mBEEF gives C6H7FO3 (P1, no. 1) (under an applied pressure of 1 GPa) an electron effective mass m* of 2.17 m₀.

r2SCAN meta-GGA gives ordered HgSnSe0.5Te1.5 (C2/m, no. 12) (using the Pb2Sn2SeTe3 cell parameters) a nearest-neighbor distance averaged over all atoms of 3.049 angstrom and an average distance from the Hg site to its 6 nearest neighbors of 3.196 angstrom.

HSE06 hybrid DFT predicts that Mn2 Pd5 Sb1 (I4/mmm, no. 139) (remark: not the ground state) has a net magnetization of 1.18 μB per atom.

DFT-LDA predicts that Ni1 Pd1 Si4 Zr2 (Pm, no. 6) has a N(E) within ~0.2 eV of EF of 0.560 states/eV per atom.

r2SCAN meta-GGA predicts that Co8 Ga1 Ni1 W2 (P3m1, no. 156) has a theoretical energy band gap of 0.00 eV.

PET-MAD-S 1.6 (machine-learned potential) predicts that Ag1 Sn1 Sr1 (P-62m, no. 189) has a stiffness matrix element C44 of 26.00 GPa, a νH of 0.298, a longitudinal sound velocity vl (polycrystalline) of 3.274 km/s, an isotropic aggregate VS of 1.757 km/s and a θD^el of 194.7 K.

HSE06 hybrid DFT predicts that Ag2 As1 F5 O1 (Imm2, no. 44) (+2% (001) biaxial strain, out-of-plane dimension fixed) has a theoretical minimum direct band gap of 3.336 eV, a median of the energy distribution of optical transitions of 12.96 eV, a strain energy per atom of 1.982 meV per atom and a mean biaxial stress (tension positive) of 1.254 GPa.

DFT (PBEsol) predicts that Co1 Ir1 Zr2 (P4/mmm, no. 123) has a net magnetization of 0.30 μB per atom.

MACE-MPA-0 (machine-learned potential) gives Cu5 Ni2 Ru1 (C2/m, no. 12) a formation energy from the elements of 0.12 eV atom⁻¹.

r2SCAN+D3(BJ) predicts that α-MgH2 (P4_2/mnm, no. 136) has a theoretical energy band gap of 4.40 eV.

N12-SX gives As1 Cs2 F6 Na1 (Fm-3m, no. 225) a theoretical minimum direct band gap of 6.206 eV.

vdW-DF-cx gives Sn3S (Pmm2) (+1% biaxial strain in the (001) plane) an atomic volume of 27.2 Å³ per atom.

HSE06 hybrid DFT gives Ag2ZnSnS4 (I-42m) (at 4.5 GPa) an atomic volume of 21.7 Å³ per atom.

r2SCAN meta-GGA predicts that W3GeSi5 (I4mm) has a formation energy from the elements of -0.22 eV atom⁻¹.

r2SCAN meta-GGA gives Co1 Pt1 Si2 Sr2 (P-4m2, no. 115) a formation energy from the elements of -0.62 eV atom⁻¹.

DFT (PBEsol) predicts that Co5 Pb1 (Cmmm, no. 65) (without spin polarization) has a N(E) within ~0.4 eV of EF of 2.081 states/eV per atom and an energy relative to the ferromagnetically initialized state of 135.7 meV per Co atom.

DFT-LDA gives S8 Sn2 Ti1 V1 (P-3m1, no. 164) ((0001) biaxial strain, ε = -3.6%) a N(E) within ~0.4 eV of EF of 0.310 states/eV per atom, a spin polarization near EF of 36.50 % and a largest atomic spin magnetic moment of 0.972 μB.

SevenNet-l3i5 (machine-learned potential) gives Mn6BGe2 (P-62m) (remark: doubtful: it relaxed to a cell whose proportions differ from the given one's by over 8%) a stiffness matrix element C44 of 93.44 GPa, a νH of 0.342, a longitudinal sound velocity vl (polycrystalline) of 5.266 km/s, an isotropic aggregate VS of 2.578 km/s and a θD^el of 383.2 K.

HSE06 hybrid DFT predicts that C1 Ga1 V3 (Pm-3m, no. 221) (remark: doubtful) has a Hill shear modulus of 130.3 GPa, a modulus of elasticity (Hill average) of 312.6 GPa, a stiffness matrix element C11 of 382.3 GPa, a stiffness matrix element C12 of 68.41 GPa, a stiffness matrix element C44 of 115.1 GPa and a νH of 0.199.

r2SCAN meta-GGA predicts that Co4 Ge1 Pt1 Si4 V2 (I4mm, no. 107) (under an applied pressure of 5 GPa) has a N(E) within ~0.4 eV of EF of 0.400 states/eV per atom, a spin polarization near EF of 25.15 % and a largest atomic spin magnetic moment of 0.727 μB.

DFT (PBEsol) gives scheelite-type LuVO4 (I41/a) (+1.5% shear strain between [001] and [100]) a theoretical minimum direct band gap of 2.500 eV. Experimentally, unstrained LuVO4 (I41/amd) has a band gap of 3.8 eV (single crystal).

HSE06 hybrid DFT gives CsVCl6 (F-43m) a theoretical minimum direct band gap of 2.078 eV.

PET-MAD-S 1.6 (machine-learned potential) predicts that Ag2 Ba2 Hf1 S5 (C2/m, no. 12) has a formation energy from the elements of -1.63 eV atom⁻¹.

DFT (PBEsol) predicts that TiV2CrN4 (Imma) (Imma order with 62% unlike pairs) (remark: doubtful) has a N(E) within ~0.4 eV of EF of 0.624 states/eV per atom, a spin polarization near EF of -11.47 %, a largest atomic spin magnetic moment of 2.071 μB and a relative energy vs. P2/m ordering of -17.52 meV per atom.